DFT results

LiAuZr [I4mm]; SevenNet-0 (machine-learned potential) (remark: doubtful: it relaxed to a cell whose proportions differ from the given one's by over 8%; without LO-TO splitting); highest-frequency Γ mode without LO–TO splitting 392 cm-1
La2MgSr [Fm-3m]; BLYP; elastic stiffness c44 21.40 GPa; Poisson's ratio (Voigt–Reuss–Hill average) 0.304